Computed values

When missing oxygen atom in a low-density amorphous InGaZnO4 network of 5.24 g/cm³ (average over sites) is calculated with HISS (remark: a learned potential made the glass; not checked against measurements; in r2SCAN it would probably ionise first at most sites; a larger cell would probably lower r2SCAN's barrier at most sites), the lowest single-hop barrier, charge 0, vacancy moving is 1.76 eV.